Computed values

At the r2SCAN+rVV10 level, a surface Ru atom (bonded to 9 Ru, and to N of the adsorbate; 0.2 Å above the adsorbate-free surface's top heavy atom; one of 3 alike) beside intact adsorbed ZrCp(NMe2)3 on bare Ru(0001) (coverage 0.99 per nm²) shows a length of the shortest ruthenium–ruthenium bond of 2.65 Å, a Ru-Ru bond length (max) of 2.84 Å and a d(Ru–N_ads) of 2.20 Å.